- amorphous InGaZnO4 of low density (5.24 g/cm³), Zn atom (bonded to 4 O; 2.41 Å from the defect) at interstitial H (charge -1; as a hydroxyl; nearest metals Zn at 2.4 Å, Zn at 2.4 Å, Ga at 2.6 Å, In at 2.9 Å and In at 3.5 Å): DFT (r2SCAN) (remark: not checked against measurements; a learned potential made the glass; it may ionize in a larger cell; metals trap two of the electrons, and in HSE06 such forms are almost never as stable as charge +1; without the cell's charged background, about 0.2 eV higher per unit of positive charge; with the core hole its sign may differ) initial-state Zn 1s core-level binding energy shift relative to the Zn average in the defect-free film 0.10 eV, initial-state contribution to the Zn 1s binding energy shift, referenced to the same atom with no defect present 0.04 eV